[DFT-r2SCAN] Pd4Ag3 (I4/mmm): mean Bader charge (Pd) = -0.08 e, mean Bader charge (Ag) = 0.10 e
[DFT-r2SCAN] YScPt4Ga2 (P-6m2): mean Bader charge (Y) = 1.82 e, mean Bader charge (Sc) = 1.73 e, mean Bader charge (Pt) = -1.19 e, mean Bader charge (Ga) = 0.61 e
[r2SCAN+U+rVV10] Mo2NCl8 (P2/c): mean Bader charge (Mo) = 2.20 e, mean Bader charge (N) = -0.86 e, mean Bader charge (Cl) = -0.44 e
[DFT-r2SCAN] CuGa2SeS3 (P1): mean Bader charge (Cu) = 0.63 e, mean Bader charge (Ga) = 1.24 e, mean Bader charge (Se) = -0.60 e, mean Bader charge (S) = -0.84 e
[DFT-r2SCAN] Sc3Rh4Cu (R-3m): mean Bader charge (Sc) = 1.57 e, mean Bader charge (Rh) = -1.16 e, mean Bader charge (Cu) = -0.05 e
[DFT-r2SCAN] Mg2NiRh (Fm-3m): mean Bader charge (Mg) = 1.57 e, mean Bader charge (Ni) = -1.12 e, mean Bader charge (Rh) = -2.02 e
[DFT-r2SCAN] GdAuAl4Ge2 (R-3m): mean Bader charge (Gd) = 1.55 e, mean Bader charge (Au) = -4.11 e, mean Bader charge (Al) = 1.84 e, mean Bader charge (Ge) = -2.41 e
[DFT-r2SCAN] LiVO2(TeO3) (P212121): mean Bader charge (Li) = 0.91 e, mean Bader charge (V) = 2.29 e, mean Bader charge (Te) = 2.46 e, mean Bader charge (O) = -1.13 e
[DFT-r2SCAN] Pd8AlSb2 (C2/m): mean Bader charge (Pd) = -0.40 e, mean Bader charge (Al) = 1.92 e, mean Bader charge (Sb) = 0.62 e
[r2SCAN+rVV10] PtF5 (platinum pentafluoride) (C2/c): mean Bader charge (Pt) = 2.30 e, mean Bader charge (F) = -0.46 e
[DFT-r2SCAN] Y2Pt4Al3Ge (P-4m2): mean Bader charge (Y) = 1.82 e, mean Bader charge (Pt) = -2.36 e, mean Bader charge (Al) = 1.91 e, mean Bader charge (Ge) = 0.09 e
[DFT-r2SCAN] Ba2Pd6AgSb (C2/m): mean Bader charge (Ba) = 1.34 e, mean Bader charge (Pd) = -0.45 e, mean Bader charge (Ag) = -0.22 e, mean Bader charge (Sb) = 0.27 e
[r2SCAN+rVV10] In2Se3 (P-3m1): mean Bader charge (In) = 1.21 e, mean Bader charge (Se) = -0.81 e
[DFT-r2SCAN] YPtSn2 (P4/nmm): mean Bader charge (Y) = 1.74 e, mean Bader charge (Pt) = -1.66 e, mean Bader charge (Sn) = -0.04 e
[DFT-r2SCAN] CaAu10Ga2 (Fmmm): mean Bader charge (Ca) = 1.52 e, mean Bader charge (Au) = -0.30 e, mean Bader charge (Ga) = 0.76 e
[r2SCAN+rVV10] KCaScBr6 (P-31c): mean Bader charge (K) = 0.86 e, mean Bader charge (Ca) = 1.56 e, mean Bader charge (Sc) = 1.94 e, mean Bader charge (Br) = -0.73 e
[r2SCAN+rVV10] RbMg2Cd2As3 (R-3m): mean Bader charge (Rb) = 0.77 e, mean Bader charge (Mg) = 1.60 e, mean Bader charge (Cd) = 0.39 e, mean Bader charge (As) = -1.58 e
[DFT-r2SCAN] ZnHf6N3 (P21/m): mean Bader charge (Zn) = -1.48 e, mean Bader charge (Hf) = 1.23 e, mean Bader charge (N) = -1.97 e
[r2SCAN+U+rVV10] Cu2PtF6 (C2/c): mean Bader charge (Cu) = 1.36 e, mean Bader charge (Pt) = 1.23 e, mean Bader charge (F) = -0.66 e
[DFT-r2SCAN] Rb2NaIrH6 (Fm-3m): mean Bader charge (Rb) = 0.78 e, mean Bader charge (Na) = 0.86 e, mean Bader charge (Ir) = 0.18 e, mean Bader charge (H) = -0.43 e
[DFT-r2SCAN] LaYAl6 (R3m): mean Bader charge (La) = 1.06 e, mean Bader charge (Y) = 1.45 e, mean Bader charge (Al) = -0.42 e
[DFT-r2SCAN] AgAu (I41/amd): mean Bader charge (Ag) = 0.22 e, mean Bader charge (Au) = -0.22 e
[DFT-r2SCAN] NH4LuP2O7 (P21/c): mean Bader charge (N) = -1.17 e, mean Bader charge (H) = 0.50 e, mean Bader charge (Lu) = 2.33 e, mean Bader charge (P) = 3.89 e, mean Bader charge (O) = -1.57 e
[r2SCAN+rVV10] C21H13BF2N2S (P-1): mean Bader charge (C) = 0.05 e, mean Bader charge (H) = 0.07 e, mean Bader charge (B) = 2.43 e, mean Bader charge (N) = -1.53 e, mean Bader charge (S) = 0.26 e, mean Bader charge (F) = -0.86 e
[r2SCAN+rVV10] C12H26N8O10Pt (P-1): mean Bader charge (Pt) = 0.83 e, mean Bader charge (C) = 0.49 e, mean Bader charge (O) = -0.83 e, mean Bader charge (N) = -0.72 e, mean Bader charge (H) = 0.28 e
[DFT-r2SCAN] Ta12WO33 (C2): mean Bader charge (Ta) = 3.06 e, mean Bader charge (W) = 3.01 e, mean Bader charge (O) = -1.20 e
[DFT-r2SCAN] Ba3TaO6 (C2/m): mean Bader charge (Ba) = 1.58 e, mean Bader charge (Ta) = 3.00 e, mean Bader charge (O) = -1.29 e
[r2SCAN+U] FrPuO4 (P4/mmm): mean Bader charge (Fr) = 0.93 e, mean Bader charge (Pu) = 2.81 e, mean Bader charge (O) = -0.93 e
[r2SCAN+rVV10] Fr5HBr4 (I4/mmm): mean Bader charge (Fr) = 0.83 e, mean Bader charge (H) = -0.78 e, mean Bader charge (Br) = -0.84 e
[DFT-r2SCAN] Sc2(SeO4)3 (P21/c): mean Bader charge (Sc) = 2.22 e, mean Bader charge (Se) = 3.10 e, mean Bader charge (O) = -1.14 e
[r2SCAN+rVV10] AgSbS3 (R-3): mean Bader charge (Ag) = 0.45 e, mean Bader charge (Sb) = 1.69 e, mean Bader charge (S) = -0.71 e
[DFT-r2SCAN] monticellite (calcium magnesium orthosilicate) (Pnma): mean Bader charge (Ca) = 1.63 e, mean Bader charge (Mg) = 1.76 e, mean Bader charge (Si) = 3.29 e, mean Bader charge (O) = -1.67 e